At the HISS level, a Si dangling bond (backed by three Si, a centre of the Pb family) near the interface of SiO₂/Si₀.₇₅Ge₀.₂₅(110) interface with the Si₀.₇₅Ge₀.₂₅ strained to Si (0.9 Å into the Si0.75Ge0.25 from interface 1, total charge 0, reaction: Si• + HF → Si-F + H) (remark: one path at one site in one model; the released atom ends up bonded, not free; not checked against measurements) shows a forward barrier height of 1.19 eV, an activation energy of the reverse reaction of 1.25 eV and a reaction energy ΔEr (EFS − EIS) of -0.06 eV.